According to PET-OMAD-S (machine-learned potential), tetragonal RuTa (uniaxial strain ∥ [100]: +3.6%, transverse dimensions constant) has an energy difference ΔE with respect to the unstrained lattice of 21.09 meV/atom and a σ (uniaxial, tension positive) of 11.61 GPa.
At the PET-OMat-S (machine-learned potential) level, PdPtMn2 (Pmmm) (uniaxially strained by +2.4% along [100]) (remark: doubtful: it relaxed to a cell whose proportions differ from the given one's by over 8%) shows an energy difference ΔE with respect to the unstrained lattice of 2.023 meV/atom and a σ (uniaxial, tension positive) of 1.494 GPa.
According to PBEsol, MoW2Si6 (C222) (under +4.5% shear between [001] and [010]) has an energy difference ΔE with respect to the unstrained lattice of 12.43 meV/atom and a shear stress σs of 6.649 GPa.
According to PET-OMat-S (machine-learned potential), TaScBa2O6 (P4/mmm) (ε_biax = -3.6% in the (001) plane, all other strains zero) has an energy difference ΔE with respect to the unstrained lattice of 49.37 meV/atom and a direction-averaged in-plane stress σip (positive for tension) of -16.85 GPa.
According to PET-OMAD-S (machine-learned potential), BaSrHf2O6 (Fm-3m) (+3% biaxial strain in the (001) plane) has an energy difference ΔE with respect to the unstrained lattice of 27.23 meV/atom and a direction-averaged in-plane stress σip (positive for tension) of 9.712 GPa.
At the rigid-ion Morse (force field) level, ZnMgO2 (P3m1) (-1% isotropic strain within the (0001) plane) shows an energy difference ΔE with respect to the unstrained lattice of 1.234 meV/atom and a direction-averaged in-plane stress σip (positive for tension) of -1.690 GPa.
According to PBEsol, Al4RuOs (C2/m) (under +3.6% shear between [010] and [100]) has an energy difference ΔE with respect to the unstrained lattice of 10.05 meV/atom and a shear stress σs of 6.496 GPa.
According to PBEsol, a sheet of SnSSe (biaxial strain ε∥ = +1.6%) has an energy difference ΔE with respect to the unstrained lattice of 4.815 meV/atom and a mean in-plane stress (σxx + σyy)/2 (negative in compression) of 1.284 N/m.
According to PBEsol, GaIn3PAs3 (Pmm2) (uniaxially strained by -0.75% along [100]) has an energy difference ΔE with respect to the unstrained lattice of 0.357 meV/atom and a σ (uniaxial, tension positive) of -0.598 GPa.
According to PBEsol, BaZnF4 (Cmc21) (+0.5% uniaxial strain along [100]) has an energy difference ΔE with respect to the unstrained lattice of 0.099 meV/atom and a σ (uniaxial, tension positive) of 0.385 GPa.
According to PBE, Ge5Si3 (P3m1) (+1% biaxial strain in the (0001) plane) has an energy difference ΔE with respect to the unstrained lattice of 2.331 meV/atom and a direction-averaged in-plane stress σip (positive for tension) of 1.675 GPa.
According to PBEsol, Ta2O5 (Pmmn) (+2.25% biaxial strain in the (001) plane, other dimensions held) has an energy difference ΔE with respect to the unstrained lattice of 23.30 meV/atom and a direction-averaged in-plane stress σip (positive for tension) of 11.49 GPa.
According to LDA, a sheet of GeSb2SeTe3 (+1% uniaxial strain along the shortest lattice vector, other dimensions fixed) has an energy difference ΔE with respect to the unstrained lattice of 0.640 meV/atom and a uniaxial stress (tension positive) of 0.996 N/m.
According to SevenNet-l3i5+D3(BJ) (machine-learned potential), rhombohedral barium metatitanate (under +4.5% shear between [0001] and [11-20]) has an energy difference ΔE with respect to the unstrained lattice of 2.776 meV/atom and a shear stress σs of 1.718 GPa.
According to PBE, a sheet of PtHfS2Te2 (-0.75% uniaxial strain along the shortest lattice vector) has an energy difference ΔE with respect to the unstrained lattice of 0.415 meV/atom and a uniaxial stress (tension positive) of -0.460 N/m.
According to MACE-MPA-0+D3(BJ) (machine-learned potential), HfSi2O6 (C222) (uniaxially strained by +1% along [010]) has an energy difference ΔE with respect to the unstrained lattice of 0.363 meV/atom and a σ (uniaxial, tension positive) of 0.701 GPa.
At the LDA level, Ga3InSeS3 (P3m1) (+0.8% isotropic strain within the (0001) plane) shows an energy difference ΔE with respect to the unstrained lattice of 1.081 meV/atom and a direction-averaged in-plane stress σip (positive for tension) of 0.987 GPa.
At the MACE-MPA-0 (machine-learned potential) level, In2SeS (Pmn21) (-0.8% biaxial strain in the (001) plane) shows an energy difference ΔE with respect to the unstrained lattice of 0.437 meV/atom and a direction-averaged in-plane stress σip (positive for tension) of -0.333 GPa.
At the PBE level, Ga2NP (P-4m2) (uniaxially strained by -3.6% along [100]) shows an energy difference ΔE with respect to the unstrained lattice of 12.00 meV/atom and a σ (uniaxial, tension positive) of -6.833 GPa.
According to r2SCAN, karrooite (MgTi2O5) (Cmcm) (+1% biaxial strain in the (100) plane) has an energy difference ΔE with respect to the unstrained lattice of 1.666 meV/atom and a direction-averaged in-plane stress σip (positive for tension) of 2.622 GPa.
At the PET-OMat-S+D3(BJ) (machine-learned potential) level, a sheet of Sn2TiSe6 (+3% uniaxial strain along the shortest lattice vector) shows an energy difference ΔE with respect to the unstrained lattice of 5.789 meV/atom and a uniaxial stress (tension positive) of 1.484 N/m.
According to PBEsol, B20 cobalt monosilicide (uniaxially strained by +1% along [001]) has an energy difference ΔE with respect to the unstrained lattice of 0.966 meV/atom and a σ (uniaxial, tension positive) of 3.016 GPa.
According to SevenNet-0 (machine-learned potential), Mo3W3Ta (Cm) (+1% isotropic strain within the (001) plane) has an energy difference ΔE with respect to the unstrained lattice of 2.356 meV/atom and a direction-averaged in-plane stress σip (positive for tension) of 2.277 GPa.
According to PET-OMat-S (machine-learned potential), Mg2Pb (Fm-3m) (+3% uniaxial strain along [001]) has an energy difference ΔE with respect to the unstrained lattice of 3.517 meV/atom and a σ (uniaxial, tension positive) of 1.304 GPa.
According to MACE-MPA-0 (machine-learned potential), CuAg6Co5 (P3m1) (-1.2% isotropic strain within the (10-10) plane) has an energy difference ΔE with respect to the unstrained lattice of 2.442 meV/atom and a direction-averaged in-plane stress σip (positive for tension) of -2.250 GPa.
At the PET-OMat-S (machine-learned potential) level, ZnHgS2 (P3m1) (ε_biax = -3% in the (0001) plane, all other strains zero) shows an energy difference ΔE with respect to the unstrained lattice of 17.23 meV/atom and a direction-averaged in-plane stress σip (positive for tension) of -4.198 GPa.
At the WC level, a sheet of GeTe (+1% biaxial strain in its plane) shows an energy difference ΔE with respect to the unstrained lattice of 1.515 meV/atom and a mean in-plane stress (σxx + σyy)/2 (negative in compression) of 0.597 N/m.
According to r2SCAN+rVV10, t-elemental selenium (ε_biax = -3.6% in the (0001) plane, all other strains zero) has an energy difference ΔE with respect to the unstrained lattice of 8.030 meV/atom and a direction-averaged in-plane stress σip (positive for tension) of -1.495 GPa.
At the MACE-MPA-0 (machine-learned potential) level, alpha-Fe2O3 (R-3c) (+1.5% biaxial strain in the (0001) plane) shows an energy difference ΔE with respect to the unstrained lattice of 4.710 meV/atom and a direction-averaged in-plane stress σip (positive for tension) of 4.657 GPa.
According to PET-OMat-S (machine-learned potential), NiPtCoFe (Pmmm) (uniaxially strained by +1% along [010]) has an energy difference ΔE with respect to the unstrained lattice of 0.533 meV/atom and a σ (uniaxial, tension positive) of 1.394 GPa.
At the PBEsol level, AlGa7P6Sb2 (Pm) (-1% isotropic strain within the (001) plane) shows an energy difference ΔE with respect to the unstrained lattice of 2.026 meV/atom and a direction-averaged in-plane stress σip (positive for tension) of -1.405 GPa.
According to MACE-MPA-0 (machine-learned potential), tungsten mononitride (P63mc) (+3% isotropic strain within the (0001) plane) has an energy difference ΔE with respect to the unstrained lattice of 21.33 meV/atom and a direction-averaged in-plane stress σip (positive for tension) of 8.138 GPa.